Computed values

near-interface Ge dangling bond with three Ge–Si back bonds in the SiO$_2$/unstrained Si$_{0.75}$Ge$_{0.25}$(001) system, 0.5 Å into the Si0.75Ge0.25 from interface 2, total charge 0, reaction: Ge• + H2 → Ge-H + H by HSE06 hybrid DFT (remark: one path at one site in one model; the end is hardly a minimum; this method missed its lab check) => reverse energy barrier 0.01 eV, energy difference between final and initial states, E$_f$ − E$_i$ 1.40 eV
a C dangling bond (backed by three Si) near the interface of SiO2 on the polar faces of 4H-SiC, 0.8 Å into the 4H-SiC from interface 2, the C face, (000-1), of 4H-SiC against SiO2, total charge 0, reaction: C• + H2 → C-H + H by r2SCAN meta-GGA (remark: one path at one site in one model; the H2 is bound to the site; the released atom ends up bonded, not free; the same calculation in HSE06 missed its lab check) => reverse energy barrier 0.93 eV
Si dangling bond with two Si and one O back bonds near the interface of Si(001) with a HfO$_2$/SiO$_2$ stack, 0.6 Å into the Si from interface 1, the upper (001) face of Si against SiO2, total charge 0, reaction: Si• + NH3 → Si-NH2 + H by r2SCAN+rVV10 (remark: one path at one site in one model; the bonds that change differ from those named; the released atom ends up bonded, not free; may include a change elsewhere in the stack; the products have a lower arrangement; not checked against measurements) => reverse energy barrier 0.86 eV
rebonded SB step model of otherwise clean Si(001)-(2 × 1), reaction CH3* + H* → CH4(g) (recombinative desorption) at two neighbouring rebonded atoms at a step's foot (Si-CH3 and Si-H), A = 4.73 nm² per surface cell by r2SCAN+rVV10 (remark: this method missed its lab check on barriers; its electronic state is in doubt; other bonds change too; the steps were kept buckled, though a level form with spins is lower in some methods) => ΔE‡_rev (adsorbed products) 0.97 eV
α-cristobalite SiO$_2$(101) with single silanols (one OH per surface Si) at 4.9 per nm², reaction O-SiH(NMe2)2* → O-SiH(NMeCH2)* + HNMe2 (hydrogen transfer between ligands; following O-H* + SiH(NMe2)3 → O-SiH(NMe2)2* + HNMe2; the grafted Si is bonded to one O of the surface), A = 1.63 nm² per surface cell by ωB97M-V//r2SCAN+rVV10 with a CCSD(T) cluster correction (remark: not checked against measurements; a lower path may exist; other bonds change too) => ΔE‡_rev (adsorbed products) 1.26 eV
β-Si$_3$N$_4$(0001) with NH$_2$ and NH coverages of 6.0 and 6.0 nm⁻², etch step (*N)2(*NH)Hf(NH2) + HF(g) + H2O(g) → (*N)2(*NH)HfF + H2O(g) + NH3(g) (HF replacing NH2, with H2O as the proton's relay; Hf in place of the reacting Si atom; the site also has a dative bond to *NH), simulation cell of 1.50 nm² by r2SCAN+rVV10 (remark: this method missed its lab check on barriers; a barrierless path may exist; a higher saddle may lie on the way; the saddle covers only a later part of the step; the saddle covers only part of the step; the saddle may be that of another motion) => ΔE‡_rev (adsorbed products → TS) 0.13 eV
clean ($\bar{1}$11)-oriented slab of monoclinic HfO$_2$, etch step Cl2(g) → Cl (on 1 Hf and 1 O) + Cl (on 1 Hf) (Cl2 breaking its Cl-Cl bond), surface area of 1.31 nm² per cell by ωB97M-V//r2SCAN+rVV10 (remark: not checked against measurements; a higher saddle may lie on the way; the saddle covers only a later part of the step; the saddle covers only part of the step) => reverse activation barrier, E$_a$,rev 0.57 eV
regular O atom near the a-HfO$_2$/a-InGa$_3$Zn$_2$O$_8$ interface, 1.4 Å into the amorphous InGa3Zn2O8 from interface 1, total charge +1, reaction: O-H → H on another O, sought towards the channel's middle by r2SCAN meta-GGA (remark: one path at one site in one model; an end point may not be fully relaxed; the products have a lower arrangement; not checked against measurements) => reverse energy barrier 0.19 eV, energy difference between final and initial states, E$_f$ − E$_i$ -0.15 eV